Calculated properties

compound  space group  method  lowest optical phonon at the zone centre (negative if imaginary) [cm⁻¹]
Sc₂InGaY₂N₆  C2, no. 5  PET-MAD-S 1.6+D3(BJ) (machine-learned potential)  89.54